r2SCAN run on Zn3PtLa3 in #44 finished: states at the Fermi level = 0.89 per eV per atom
r2SCAN run on Ni7Ta3 in #2 finished: states at the Fermi level = 0.63 per eV per atom
r2SCAN run on Al4Y3Si2 in #189 finished: states at the Fermi level = 0.39 per eV per atom
r2SCAN run on AlAuCu2Sc4 in #166 finished: states at the Fermi level = 0.62 per eV per atom
r2SCAN+U run on KPu2SnCl8 in P2/m finished: states at the Fermi level = 0.43 per eV per atom
r2SCAN run on Ir4NiFe3 in #139 finished: states at the Fermi level = 0.54 per eV per atom
r2SCAN run on FeMg15 in #187 finished: states at the Fermi level = 0.47 per eV per atom
r2SCAN run on Ga7MgAc2 in #115 finished: states at the Fermi level = 0.28 per eV per atom
r2SCAN run on Ti3PdTe6 in #148 finished: states at the Fermi level = 0.48 per eV per atom
r2SCAN run on Cu3Pd3Sc2 in #47 finished: states at the Fermi level = 0.56 per eV per atom
r2SCAN run on Sc3MnGa5 in Amm2 finished: states at the Fermi level = 0.57 per eV per atom
r2SCAN run on AuAg5Se3 in #2 finished: states at the Fermi level = 0.033 per eV per atom
r2SCAN run on CuPt2Rh2 in #12 finished: states at the Fermi level = 1.22 per eV per atom
r2SCAN+U run on FeZnSr2O6 in #225 finished: states at the Fermi level = 0.45 per eV per atom
r2SCAN run on Zn11In in I41/amd finished: states at the Fermi level = 0.23 per eV per atom
r2SCAN run on Pd2Ca3Sr2 in #12 finished: states at the Fermi level = 0.43 per eV per atom
r2SCAN+rVV10 run on Rb4Ag3Cl10 in I4/mmm finished: states at the Fermi level = 0.26 per eV per atom
r2SCAN run on Ta2Nb3Mo2 in R-3m finished: states at the Fermi level = 0.94 per eV per atom
r2SCAN run on AlCoMn2 in #216 finished: states at the Fermi level = 0.22 per eV per atom
r2SCAN+rVV10 run on HfBiSe in #156 finished: states at the Fermi level = 0.43 per eV per atom
r2SCAN run on GaNi5Ti6 in #2 finished: states at the Fermi level = 0.74 per eV per atom
r2SCAN run on Al6AuBa in #123 finished: states at the Fermi level = 0.25 per eV per atom
r2SCAN run on Zn5Ni6Nb in #10 finished: states at the Fermi level = 0.44 per eV per atom
r2SCAN run on Al4Cu2HfSc in #38 finished: states at the Fermi level = 0.49 per eV per atom